First-principles data

Compound	Symmetry	Theory	Formation energy [eV per atom]
SrCaSc2Sb2O2	Pmm2	r2SCAN+rVV10	-2.27